Calculated properties

Q: What does DFT-PBEsol give for Ag3Ta5 [C2/m, #12] ((010) plane strained biaxially by +1.6%, remaining dimensions unchanged)?
A: The density of electronic states g(E) within roughly 0.2 eV on either side of the Fermi level is 0.867 states/eV per atom, the E_strained − E_unstrained is 10.13 meV/atom and the average of the two in-plane principal stresses (tension taken as positive) is 5.997 GPa.

Q: What does DFT-HSE06 give for NbYSe4 [C2/c, #15]?
A: The computed direct gap Eg,dir is 0.707 eV.

Task: estimate the optB88-vdW result for Sn3Ge3Pb2 [R3m].
Answer: computed energy gap 0.0 eV

Q: What does DFT-r2SCAN give for Pd4Co2FeMn [Pmm2, #25] (lattice parameters set to MnFeCo2Ni4 values)?
A: The density of electronic states g(E) within roughly 0.2 eV on either side of the Fermi level is 0.521 states/eV per atom, the spin polarisation in the vicinity of the Fermi level is -32.46 % and the maximum atom-resolved spin moment is 3.593 μ_B.

Task: estimate the PBEsol+DMFT result for W3VS8 [P-6m2].
Answer: largest long-lived d-shell local moment in the paramagnetic state 0.472 μ_B, largest equal-time local magnetic moment of any d shell 1.803 μ_B and QP mass enhancement 1.441

Task: estimate the DFT-PBEsol result for KHSO3 [P-1, #2].
Answer: computed direct gap Eg,dir 4.905 eV

Q: What does TPSS give for SrCa3Rh2Ag2N2 [Fmmm] (remark: doubtful: it includes the strain energy of another functional's geometry)?
A: The formation energy per atom is -0.5 eV atom⁻¹.

Task: estimate the mBEEF result for HfZrMo4O16 [Pm] (-0.8% biaxial strain in the (001) plane).
Answer: computed direct gap Eg,dir 3.718 eV